monoclinic zirconium oxide (space group P2<sub>1</sub>/c), Mg-Mg pair (Mg<sub>Zr</sub>–Mg<sub>Zr</sub>), defect charge of -2 / DFT (r2SCAN) (remark: such values missed their lab check) / initial-state chemical shift of the oxygen 1s binding energy for one atom 1.2 Å from the centre of the defect, referenced to the perfect lattice: -1.09 eV / initial-state chemical shift of the oxygen 1s binding energy for one atom 1.9 Å from the centre of the defect, referenced to the perfect lattice: 1.55 eV / initial-state chemical shift of the oxygen 1s binding energy for one atom 2.4 Å from the centre of the defect, referenced to the perfect lattice: -0.80 eV / initial-state chemical shift of the oxygen 1s binding energy for one atom 2.7 Å from the centre of the defect, referenced to the perfect lattice: -0.73 eV / initial-state chemical shift of the oxygen 1s binding energy for one atom 2.9 Å from the centre of the defect, referenced to the perfect lattice: -0.64 eV / initial-state O 1s core-level binding-energy shift relative to the perfect crystal (single atom 3.0 Å from the defect center, lower value of the 2 inequivalent sites at that distance): -0.68 eV